| crystal | functional | rutile-phase energy relative to the reference structure [meV/atom] |
|---|---|---|
| fluorite-type AuIn2 | DFT-r2SCAN | 152 |